Simulation summary

| crystal | symmetry | system | theory | remark | result |
|---|---|---|---|---|---|
| a-In-Ga-Zn-O (In:Ga:Zn = 4:1:1) containing an H_i defect | - | E_F at the CBM, referenced to ½H2 | HSE06 (relaxed in HSE06) | a learned potential made the glass; the activation energy is too high, to judge by measurements | standard deviation over samples of the lowest formation energy plus long-range migration barrier (charge +1) 0.06 eV |
| gaseous In(OAc)2 | - | name: bis(acetato)indium | ωB97M-V//ωB97X-D3(BJ) | - | In 5s share of the extra electron's orbital in the relaxed anion 50 %; O 2p share of the extra electron's orbital in the relaxed anion 25 %; In 5p share of the extra electron's orbital in the relaxed anion 18 %; root-mean-square radius of the extra electron's orbital in the relaxed anion 2.1 Å |
| perovskite LaErO3 | - | stress-free, space group Pnma, pseudocubic axes a ≤ b ≤ c, single domain at 0 K and fixed strain | DFT (LDA) | not checked against measurements | permittivity between fields of ±1 MV/cm (along c) 46.6; polarization induced by 1 MV/cm (along c) 4.04 μC/cm²; energy density stored at 1 MV/cm (along c) 2.02 J/cm³ |
| amorphous Si3N4 with surface densities of 4.3 NH2 and 4.3 NH per nm² | - | reaction N-H* + HfCp(OMe)3 → N-Hf(C5H5)(OMe)2* + MeOH (HfCp(OMe)3 = (cyclopentadienyl)trimethoxohafnium) at a full inhibitor layer of acetylacetone (enol) (bound by Hacac + NH2* → C5H7O2* + NH3; 3.4 per nm²), in-plane cell area 1.16 nm², pressure of the gas 10 Pa | transition-state theory on ωB97M-V//r²SCAN+rVV10 | not checked against measurements; from a constrained structure, not a true saddle; its edge-sharing tetrahedra may be unusually reactive; one patch of a glass that a learned potential made; the final products' energy is unknown; the slab has a lower form; with estimated vibrations | log10 of the net rate per site in s⁻¹, ignoring competing reactions (150 °C) -47.0; log10 of the net rate per site in s⁻¹, ignoring competing reactions (250 °C) -39.1; log10 of the net rate per site in s⁻¹, ignoring competing reactions (350 °C) -33.7 |
| Al(C2H5)2F on Al-terminated Al3Ti(110) | - | - | RPBE//rev-vdW-DF2 | the same calculation in rev-vdW-DF2 missed its lab check; some starts fell apart, so it may be short-lived | adsorption energy (negative if bound) -0.41 eV; formation energy (against Al(s), CH4(g), HF(g) and H2(g)) 1.52 eV |
| gaseous SbOCl | - | name: chlorooxoantimony | ωB97M-V//ωB97X-D3(BJ) | - | O 2p share of the orbital emptied by vertical ionization 78 %; Cl 3p share of the orbital emptied by vertical ionization 12 %; Sb 5s share of the orbital emptied by vertical ionization 5 %; root-mean-square radius of the orbital emptied by vertical ionization 1.5 Å |
| isolated He⁰–Fe⁰ atom pair | - | zero of energy at infinitely separated atoms, lowest electronic state obtained | scalar-relativistic ωB97M-V | not checked against measurements | interaction energy (2 Å apart) 0.607 eV; interaction energy (2.2 Å apart) 0.407 eV; interaction energy (2.4 Å apart) 0.260 eV; interaction energy (2.6 Å apart) 0.159 eV; interaction energy (2.8 Å apart) 0.093 eV; interaction energy (3 Å apart) 0.053 eV |
| gaseous Ir(thd)(CO)2⁺ | - | doublet, cation of: dicarbonyl(2,2,6,6-tetramethyl-3,5-heptanedionato)iridium | ωB97X-D3(BJ) | - | Ir-O distance (center to ligand) 1.988 Å; Ir-C distance (center to ligand) 1.931 Å; C-Ir-C angle 94 degrees; smallest C-Ir-O angle 88 degrees; largest C-Ir-O angle 178 degrees; O-Ir-O angle 91 degrees |
| the gas-phase dissociation InMe(iPr) → In(iPr) + CH3 | - | - | r²SCAN-D4//ωB97X-D3(BJ) | not checked against measurements | bond dissociation energy at 0 K 1.16 eV |
| Cu2O(100) with 5.6 bridging OH per 100 Å² (model for the native oxide on copper) | - | reaction C4H10O3P* + H2 → BuPO3H2 + H* at a full inhibitor layer of butylphosphonic acid (bound by BuPO3H2 + OH* → PC4H10O3* + H2O; 5.6 per nm²), 1.43 nm² of surface per supercell | r²SCAN+rVV10 | - | length of the new H-Cu bond in the product 1.57 Å |
| monoclinic IGZO | P2/m | pair made of lithium replacing zinc and fluorine replacing oxygen, Ga and Zn ordered in rows, charge +2, spin 1, on the O site with 3 In and 1 Zn at a mean 2.12 Å, about C1 symmetry, nucleus: In with 6 O at 2.14 to 2.23 Å, 4.56 Å from the atom with the most spin | PBEsol on HSE06 geometries | - | quadrupole coupling eQVzz/h of ¹¹⁵In 154 MHz; net spin on the atom (in its Voronoi cell) 0.000 electrons |
| methylated a-SiO2 slab modeling SiOCH, bearing 2.8 Si-CH3 groups and 1.4 OH groups per nm² | - | reaction [C2H3O2]* + Ru(EtCp)2 → EtCp* + [C2H3O2]Ru(EtCp) (Ru(EtCp)2 = bis(ethylcyclopentadienyl)ruthenium) at a full inhibitor layer of acetic acid (bound by AcOH + OH* → C2H3O2* + H2O; 0.7 per nm²), 1.45 nm² of surface per supercell | rev-vdW-DF2//r²SCAN+rVV10 | not checked against measurements; one patch of a glass that a learned potential made; the slab may have a lower form | reaction energy (from the separated reactants to the separated products) 2.64 eV |
| isolated Sc⁰–Sn⁰ atom pair | - | lowest electronic state found, interaction energy divided by the bare nuclear Coulomb repulsion | scalar-relativistic r²SCAN | not checked against measurements | screening function (1.2 Å apart) 0.00583; screening function (1.3 Å apart) 0.00425; screening function (1.4 Å apart) 0.00307; screening function (1.5 Å apart) 0.00218; screening function (1.6 Å apart) 0.00151; screening function (1.8 Å apart) 0.000656 |
| hexagonal IrAl3 | P63/mmc | - | LAK | not checked against measurements; the lattice has imaginary phonons at 295 K in one or more functionals | ballistic conductance per area (across the (0001) plane) 0.338 ×10¹⁵ S/m²; ballistic conductance per area (across the (10-10) plane) 0.235 ×10¹⁵ S/m²; ballistic conductance per area (across the (11-20) plane) 0.237 ×10¹⁵ S/m²; ballistic conductance per area (across the (10-11) plane) 0.257 ×10¹⁵ S/m²; ballistic conductance per area (mean over all planes) 0.271 ×10¹⁵ S/m² |
| dissociative ionization of gas-phase ZnF(OH) by electron impact to give Zn(OH)⁺ + F + 2e⁻ | - | - | ωB97M-V//ωB97X-D3(BJ) | not checked against measurements | thermochemical threshold energy at 0 K 13.90 eV |
| amorphous In-Ga-Zn oxide (In:Ga:Zn = 2:1:1) | - | In atom (bonded to 5 O; 2.54 Å from the defect) at interstitial H (charge +1; as a hydroxyl; nearest metals Zn at 2.5 Å, In at 2.5 Å, In at 2.6 Å, Ga at 2.7 Å and In at 3.1 Å) | LAK on r²SCAN geometries | such values missed their lab check, which had only other elements; a learned potential made the glass | quadrupole coupling C_Q of ¹¹⁵In -202 MHz |
| amorphous In-Ga-Zn-O (In:Ga:Zn = 5:1:3) | - | In atom (bonded to 5 O; to 6 O without the defect; 3.66 Å from the defect) at interstitial H (charge -1; as H on metal; nearest metals In at 1.8 Å, Ga at 2.0 Å, Ga at 2.6 Å, Zn at 2.8 Å and In at 3.4 Å) | DFT-r2SCAN | not checked against measurements; a learned potential made the glass; usually not the lowest form at this charge; without the cell's charged background, about 0.2 eV higher per unit of positive charge; with the core hole its sign may differ | initial-state In 1s binding-energy shift (relative to its element's mean in the defect-free film) -0.11 eV; initial-state In 1s binding-energy shift (relative to the same atom without the defect) -0.17 eV |
| zeta-niobium pentoxide | - | chromium replacing niobium | DFT-HSE06 | a charge may not be stable; this method missed its lab check on levels | zero phonon line (electron capture at charge -1) 2.34 eV; relaxation energy (electron capture at charge -1) 1.51 eV; mean phonon energy (electron capture at charge -1) 75 meV; lower bound on the Huang Rhys factor (electron capture at charge -1) 20.2; classical barrier to nonradiative capture (electron capture at charge -1) 0.12 eV |
| Ir(111) with one fcc-bound O atom per four top-layer Ir atoms (2×2 periodicity) | - | surface Ir atom (bonded to O and 9 Ir, and to C of the adsorbate; 1.2 Å below the adsorbate-free surface's top heavy atom; one of 2 alike) beside reacted Mo(CO)6 (split into C5MoO5 (on Ir and O) and CO (on Ir)), surface coverage 0.98 nm⁻² | RPBE ΔSCF on r²SCAN+rVV10 geometries | its lab check passed, but had no case like this; other products may be lower | core-level Ir 4f7/2 binding energy (from the Fermi level, calibrated to one measured line) 60.75 eV; core-level Ir 4f7/2 binding-energy shift (relative to the substrate's own line) -0.06 eV |
| ZnO (P63mc) with La on 2.78% of the Zn sites (1.2×10²¹ cm⁻³) | - | periodic array of neutral dopants, at the undoped r2SCAN lattice | DFT-r2SCAN | the same calculation in HSE06 missed its lab check | change from spin-orbit coupling in the optical effective mass (undoped host with as many electrons in rigid bands) 0.0 % |
| wurtzite AlN alloyed with Sr and Zr at 8.33% and 8.33% of the cation sites, respectively | - | no applied stress, one SQS realization with cell contents Al40Sr4Zr4N48 | DFT-HSE06 | this method missed its lab check | theoretical band gap (counting any defect levels) 3.38 eV |
| gas-phase reaction Si(iPr)Cl3 → SiCl3 + iPr | - | - | PBE0-D3(BJ) | - | Si-C distance to the leaving ligand in the reactant 1.860 Å; total Wiberg-Mayer bond order to the leaving ligand 0.84; relaxed force constant of the bond that breaks 285 N/m; Bader charge on the leaving ligand in the reactant -0.61 e; electronic dissociation energy to unrelaxed fragments 394 kJ/mol |
| the reaction CH2CN* → CHCN* + H* on Cu(111) | - | - | RPBE//rev-vdW-DF2 | - | activation barrier from the adsorbed reactant 1.65 eV |
| MgSiO3 with an amorphous structure | - | reaction Si-O + NH3 → Si-NH2 + H-O of one molecule with one Si-O bond, at one 1.62 Å bond picked as typical, with the attacked Si bonded to 4 O, and the leaving O to 1 Si and 3 Mg at angles of 80°, 128° and 139° to the bond, in the product | r²SCAN+rVV10 | a learned potential made the glass; other bonds change too | distance from the attacked Si to the leaving O 3.19 Å; distance from the attacked Si to the molecule's N 1.73 Å; distance from the molecule's N to the transferred H 2.39 Å; distance from the leaving O to the transferred H 0.97 Å |
| a vacancy of O at the 180° domain wall on (100) in polar orthorhombic (Pca21) Hf0.5Zr0.5O2 | - | with the tetragonal pattern kept and the polar layers in register, cations ordered in planes that alternate along c, charge 0, defect at (0.25, 0.75, 0.25) of the non-polar parent's cell, 3-fold O site, one defect per 51 Å² of wall, wall moving with oxygen staying in its cation tetrahedron | LDA on r²SCAN+rVV10 geometries | not checked against measurements; the wall slides freely from some places; the fixed cell favours places midway through a step; depends on the cell's width | barrier for the wall to step through the defect (easier direction) 0.038 eV; barrier for the wall to step through the defect (harder direction) 0.042 eV; highest overall climb for the wall to pass the defect (easier direction) 0.382 eV; highest overall climb for the wall to pass the defect (harder direction) 0.389 eV |
| H loss from cyclo[C(CH2CH3)CH2CH2CH2CH2CH]* to the surface, giving cyclo[C(CH2CH3)CH2CH2CH2CHCH]* + H*, on Ru(0001) | - | - | rev-vdW-DF2 | this method missed its lab check | activation barrier from the adsorbed reactant 0.12 eV; energy of the transition state relative to the gas-phase reactant -1.43 eV |
| CHCHCHCHCCHCHCH* dissociation into CHCHCHCHC* and CHCHCH* on the Al-terminated θ-CuAl2(001) surface | - | - | harmonic transition-state theory on r²SCAN+rVV10//rev-vdW-DF2 | the same calculation in rev-vdW-DF2 missed its lab check on barriers; the surface itself rearranges | log10 of the forward rate constant in s⁻¹ (200 °C) -2.3; log10 of the forward rate constant in s⁻¹ (300 °C) 0.4; log10 of the forward rate constant in s⁻¹ (400 °C) 2.2; log10 of the backward rate constant in s⁻¹ (300 °C, per site at unit coverages) 1.3 |
| bare wurtzite ZnO(10-10) | - | ordered monolayer of the phosphonic acid C4H11O3P (R-PO(OH)2 → RPO3H* + H*, R = butyl, H* on a surface anion), 3.98 molecules per nm², 2 per cell | rev-vdW-DF2 | this kind of calculation missed its lab check; such tilts were far too large; a proton has passed between the heads, so the equation gives their average form | mean tilt of the tails from the surface normal 43.5 degrees |
| polar orthorhombic (Pca21) Hf0.5Zr0.5O2 with Sm on 6.25% of the cation sites and compensating vacancies on 1.56% of the O sites | - | stress-free, one quasi-random Hf15Zr15Sm2O63 cell | r²SCAN+rVV10 | not checked against measurements | Hill bulk modulus 208 GPa; Hill shear modulus 104 GPa |
| one Ta atom on free-standing pristine monolayer 1H-MoTe2 | - | where it lands | r²SCAN+rVV10 | - | Bader charge of Ta 0.60 e; Hirshfeld moment of Ta 2.83 μB; net spin moment 5 μB; shortest Ta-Te distance 2.68 Å; shortest Ta-Mo distance 3.31 Å |
| diamond-cubic Ge | Fd-3m | Pt on Ge's site, neutral | PBEsol (partly with r²SCAN force constants) + T-matrix | not checked against measurements; rough, as its electronic state depends on the k-points; the host's gap nearly or wholly closes in this functional; rough, as an atom is too loosely held to be harmonic; the force constants are rough | resonant phonon-scattering frequency 0.61 THz |
| the reaction cyclo[CH2CH2CH2CH2CH2]* → cyclo[CH2CH2CH2CH2CH]* + H* on Al/Rh-terminated RhAl(110) | - | - | r²SCAN+rVV10//rev-vdW-DF2 | not checked against measurements | reaction energy (each species adsorbed separately) 0.40 eV |